| crystal | symmetry | system | method | remark | result | experiment |
|---|---|---|---|---|---|---|
| VMnAl₂ intermetallic | No. 216 | (110) surface plane, 8.3 Å film | HSE06 | doubtful | workfunction 4.36 eV | - |
| ordered Sn₀.₅Ge₁.₅SiN₄ | No. 12 | neutral missing N atom (next to 1 Ge, 2 Si and 1 Sn), 28-atom cell | AM05 | - | calculated largest gap near EF 0.952 eV; calculated gap between the highest occupied and lowest unoccupied levels 0.000 eV | - |
| Ni4CuAl5 | P4/mmm | (110) surface, 8.2 Å film | r2SCAN | - | nearest-neighbor distance averaged over all atoms 2.438 Å; separation of the film's two opposite outermost atomic planes 6.324 Å; minimum nearest-neighbour distance 2.375 Å | - |
| VMn₂Al₅ intermetallic | No. 139 | neutral missing vanadium atom, 32-atom cell | SOGGA | - | electronic DOS in a window of about ±0.4 eV centered on the Fermi energy 0.520 states/eV per atom; spin polarisation near the Fermi level -18.07 %; net magnetic moment of the simulation cell (spin only) 18.79 μ_B; maximum spin magnetic moment on a single atom 2.448 μ_B | - |
| tantalum molybdenum nitride TaMoN | No. 129 | Ag substituting for Ta, 1 in 8 | HSE06 | - | substitution energy E_sub 4.55 eV | - |
| ordered Hf₀.₂₅Zr₀.₅Ti₀.₂₅O₂ (100) | No. 44 | 10.1 Å film | LDA+U | doubtful: it includes the strain energy of another functional's geometry | surface formation energy 1.34 J/m^2 | - |
| copper gallium silicide Cu₇GaSi₂ | No. 139 | (100) surface plane, 7.9 Å film | HSE06 | doubtful | workfunction 4.69 eV | - |
| Mg5CuZn4 | P4/mmm | neutral O interstitial, 40-atom cell, from the pure elements | LDA | doubtful: it includes the strain energy of another functional's geometry | defect formation enthalpy ΔHf -3.44 eV | - |
| BaMg₂AuAg intermetallic | No. 107 | (100) surface plane, 4.5 Å film | HSE06 | doubtful | electronic DOS in a window of about ±0.2 eV centered on the Fermi energy 0.427 states/eV per atom | - |
| scandium indium gallium nitride ScInGaN₃ | No. 12 | neutral missing N atom (next to 3 Ga, 1 In and 2 Sc), 24-atom cell | LDA | - | calculated largest gap near EF 0.245 eV; calculated gap between the highest occupied and lowest unoccupied levels 0.000 eV | - |
| MnPdCu₄ intermetallic | No. 216 | neutral antisite Mn on the Pd sublattice, 24-atom cell | r2SCAN | - | electronic DOS in a window of about ±0.4 eV centered on the Fermi energy 0.426 states/eV per atom; spin polarisation near the Fermi level -21.48 %; net magnetic moment of the simulation cell (spin only) 22.57 μ_B; maximum spin magnetic moment on a single atom 4.297 μ_B | - |
| Co₅Pd₃ intermetallic | No. 156 | - | MACE-MPA-0 (machine-learned potential) | - | V/N 12.8 Å³ per atom | - |
| palladium silver selenide Pd₂AgSe₄ | No. 141 | In substituting for Ag, 1 in 4 | rev-vdW-DF2 | doubtful: it includes the strain energy of another functional's geometry | substitution energy E_sub -0.57 eV | - |
| RaAs2O6 | P-31m | (10-11) surface, 10.4 Å film | r2SCAN | - | calculated bandgap energy 3.59 eV | - |
| Mg₉InGa₂ intermetallic | No. 123 | Ge substituting for Ga, 1 in 8 | r2SCAN-L | - | electronic DOS in a window of about ±0.4 eV centered on the Fermi energy 0.394 states/eV per atom | - |
| potassium niobate | No. 6 | Zr substituting for K, 1 in 6 | r2SCAN | doubtful: the moment doesn't fit the electron count, so bands are partly filled on this k-mesh | calculated largest gap near EF 2.634 eV; calculated gap between the highest occupied and lowest unoccupied levels 0.000 eV | - |
| wurtzite-derived beryllium silicon nitride | - | Ga substituting for Be, 1 in 8 | r2SCAN | - | calculated largest gap near EF 3.737 eV; calculated gap between the highest occupied and lowest unoccupied levels 0.938 eV | - |
| TiMnCo2 | P4/mmm | - | r2SCAN | doubtful | ρ_calc 7.329 g/cm3; nearest-neighbor distance averaged over all atoms 2.534 Å; mean nearest-neighbour (NN) distance of titanium for a coordination number of 8 2.534 Å; mean nearest-neighbour (NN) distance of manganese for a coordination number of 8 2.534 Å | - |
| Sc2Ge | P4/nmm | Bi substituting for Ge, 1 in 8 | r2SCAN+SOC | - | substitution energy E_sub 0.44 eV | - |
| magnesium silicide Mg₁₅Si | No. 187 | neutral missing Mg atom (site 5 of 5), 48-atom cell | AM05 | - | electronic DOS in a window of about ±0.4 eV centered on the Fermi energy 0.404 states/eV per atom | - |
| HfPd₃Ga₂ intermetallic | No. 164 | neutral missing Ga atom (next to 3 Ga, 3 Hf and 8 Pd), 36-atom cell | HSE06 | - | electronic DOS in a window of about ±0.4 eV centered on the Fermi energy 0.337 states/eV per atom | - |
| cadmium tin arsenide | No. 43 | - | vdW-DF-cx | - | calculated bandgap energy 0.00 eV | CdSnAs2 (chalcopyrite, I-42d): band gap = 0.26 eV (298 K) |
| Rh₂Sn intermetallic | No. 62 | (110) surface plane, 6.7 Å film | PBEsol | - | workfunction 4.59 eV | - |
| Ti₂AlC MAX phase | - | W substituting for Ti, 1 in 16 | r2SCAN | - | substitution energy E_sub 0.81 eV | - |